Computed values

When Ag2AuGa (Pnma) is calculated with r²SCAN, the plasma frequency is 5.74 eV, the rms Fermi velocity is 9.75 ×10⁵ m/s, the resistivity times mean free path is 15.4 ×10⁻¹⁶ Ω m², the lowest plasma frequency is 5.34 eV, the highest plasma frequency is 6.12 eV and the resistivity times mean free path along best axis is 13.1 ×10⁻¹⁶ Ω m². When La2Fe3Co (R-3m) is calculated with r²SCAN, the plasma frequency is 3.48 eV, the rms Fermi velocity is 3.05 ×10⁵ m/s, the resistivity times mean free path is 13.4 ×10⁻¹⁶ Ω m², the lowest plasma frequency is 3.42 eV, the highest plasma frequency is 3.61 eV and the resistivity times mean free path along best axis is 12.3 ×10⁻¹⁶ Ω m². We ran r²SCAN+rVV10 on La4Ni3Sb8 (I-42m) and found that its plasma frequency is 2.98 eV, its rms Fermi velocity is 3.96 ×10⁵ m/s, its resistivity times mean free path is 25.7 ×10⁻¹⁶ Ω m², its lowest plasma frequency is 1.19 eV, its highest plasma frequency is 3.55 eV and its resistivity times mean free path along best axis is 18.5 ×10⁻¹⁶ Ω m². We ran r²SCAN on Nb2Ru3Ga (P4/mmm) and found that its plasma frequency is 3.90 eV, its rms Fermi velocity is 3.49 ×10⁵ m/s, its resistivity times mean free path is 13.1 ×10⁻¹⁶ Ω m², its lowest plasma frequency is 1.42 eV, its highest plasma frequency is 4.68 eV and its resistivity times mean free path along best axis is 9.32 ×10⁻¹⁶ Ω m².